First-principles data

| formula | method | defect formation energy relative to the atom in c-Si [eV] | energy change ΔE of the diffusion jump [eV] | activation energy for migration [eV] |
|---|---|---|---|---|
| Si jump along O-Si⁴⁺-O around site 28 (Si-O-Si bond angles of 158° and 135°) in Si(110)/SiO2 interface model D | HSE06 | 4.59 | -0.900 | 0.81 |